With transition-state theory on optB88-vdW//r²SCAN+rVV10 (no better than guessing on published processes), we obtain for the initial uptake of tetrakis(tert-butoxo)hafnium after the inhibitor (dimethylamino)trimethylsilane (100 Pa; a layer with a one-molecule gap in each cell wherever it stays) on bare W(110) vs. amorphous Si3N4 (4.3 nm⁻² NH2, 4.3 nm⁻² NH) (precursor partial pressure 10 Pa) (remark: r2SCAN+rVV10 missed its lab check on sticking probabilities; first steps on ideal surfaces, not a film's selectivity; one patch of a glass that a learned potential made; the slab has a lower form; this approach missed its lab check on selectivity; uptake on W(110) is rough) an orders of magnitude by which uptake on W(110) is faster than on Si3N4 at 150 °C of 0.0, an orders of magnitude by which uptake on W(110) is faster than on Si3N4 at 250 °C of -1.1 and an orders of magnitude by which uptake on W(110) is faster than on Si3N4 at 350 °C of -1.2.